Computed values

ordered Ga$_{0.5}$Al$_{0.5}$N in P3m1, ordered P3m1 structure with 33% unlike-atom pairs by DFT-PBEsol → unit-cell edge length a 3.148 Å, unit-cell edge length c 15.29 Å, D$_{calc}$ 4.734 g/cm^3, mean nearest-neighbor separation 1.911 Å
Co3 Mn3 Sn2 in Amm2 by DFT-PBE → unit-cell edge length a 4.325 Å, cell length b 5.535 Å, unit-cell edge length c 9.248 Å, D$_{calc}$ 8.686 g/cm^3, mean nearest-neighbor separation 2.528 Å, shortest center-to-vertex distance in the Co coordination polyhedron 2.451 Å
Nb2O5 in Cmmm, +1.2% uniaxial strain along [100] by DFT-PBE → unit-cell edge length a 3.897 Å, cell length b 13.09 Å, unit-cell edge length c 3.879 Å, D$_{calc}$ 4.460 g/cm^3, mean nearest-neighbor separation 1.947 Å, shortest center-to-vertex distance in the Nb coordination polyhedron 1.911 Å; vs experimental value: unstrained Nb2O5 (phase not stated): density = 4.47 g/cm³ (given as specific gravity)
Nb1 S1 Se1 in P3m1 by PBE+D3(BJ) → unit-cell edge length a 3.357 Å, unit-cell edge length c 23.66 Å, D$_{calc}$ 5.866 g/cm^3, mean nearest-neighbor separation 2.516 Å
Ti2ZrCN2 in I4/mmm, -4.5% biaxial strain in the (110) plane by DFT-r2SCAN → unit-cell edge length a 3.115 Å, unit-cell edge length c 12.47 Å, D$_{calc}$ 6.245 g/cm^3, mean nearest-neighbor separation 2.028 Å, shortest center-to-vertex distance in the Zr coordination polyhedron 2.127 Å, longest Zr–X distance (X = first-shell neighbor) 2.276 Å
W2TiGeSi5 in I4mm, +1% biaxial strain in the (001) plane by DFT-PBEsol → unit-cell edge length a 3.238 Å, unit-cell edge length c 24.01 Å, D$_{calc}$ 8.293 g/cm^3, mean nearest-neighbor separation 2.625 Å, shortest center-to-vertex distance in the Si coordination polyhedron 2.605 Å, longest Si–X distance (X = first-shell neighbor) 2.788 Å
ScTaCl8 in P2, +1% biaxial strain in the (001) plane by PBE+D3(BJ) → unit-cell edge length a 6.192 Å, D$_{calc}$ 3.124 g/cm^3, mean nearest-neighbor separation 2.342 Å, shortest center-to-vertex distance in the Cl coordination polyhedron 2.261 Å, longest Cl–X distance (X = first-shell neighbor) 2.552 Å, relative change in the (001) interplanar spacing -0.370 %
zinc-blende indium(III) arsenide, -1% [111] uniaxial strain by DFT-PBEsol → unit-cell edge length a 6.079 Å, D$_{calc}$ 5.612 g/cm^3, mean nearest-neighbor separation 2.626 Å, shortest center-to-vertex distance in the As coordination polyhedron 2.626 Å, longest As–X distance (X = first-shell neighbor) 2.634 Å, mean strain normal to the load axis 0.262 %; vs experimental value: unstrained InAs (cubic, F-43m): a = 6.058 Å, density = 5.667 g/cm³ (300 K)